VCo3B2 in P6/mmm, #191 by PET-OMat-S (machine-learned potential) → Voigt–Reuss–Hill shear modulus 108.5 GPa, polycrystalline Young's modulus (Hill) 281.9 GPa, C11 357.8 GPa, C12 122.0 GPa, C13 210.7 GPa, C33 307.5 GPa
W3Si5C8 in P3m1, #156 by PET-OMat-S (machine-learned potential) → Voigt–Reuss–Hill shear modulus 99.25 GPa, polycrystalline Young's modulus (Hill) 258.3 GPa, C11 359.5 GPa, C12 165.0 GPa, C13 106.1 GPa, C33 478.6 GPa